Computed values

With r2SCAN with half a core hole, we obtain for an O atom (neighbours Ga at 1.81 Å (which has 4 O), Zn at 1.90 Å (4 O), Zn at 1.95 Å (4 O)) in low-density amorphous InGaZnO₄ (5.24 g/cm³) (defect-free, melt-quenched sample 6, broadened by 1 eV, energy scale aligned to the experimental peak of ZnO) (remark: not checked against measurements; a learned potential made the glass) a cross section at the 1st of 3 maxima in the O K-edge NEXAFS spectrum of 1.12 Mb, a σ_peak (O K-edge, 2nd of 3 peaks) of 0.78 Mb and an absolute height of the 3rd of 3 oxygen K-edge absorption peaks of 0.69 Mb. Calculations on an O atom (neighbours Zn at 2.02 Å (which has 5 O), In at 2.10 Å (5 O), In at 2.23 Å (6 O)) in a-InGaZnO (In:Ga:Zn = 2:1:3) (defect-free, melt-quenched sample 4, broadened by 1 eV, energy scale aligned to the experimental peak of ZnO) with r2SCAN with a full core hole (remark: not checked against measurements; a learned potential made the glass) yield a cross section at the 1st of 3 maxima in the O K-edge NEXAFS spectrum of 0.92 Mb, a σ_peak (O K-edge, 2nd of 3 peaks) of 0.78 Mb and an absolute height of the 3rd of 3 oxygen K-edge absorption peaks of 0.70 Mb.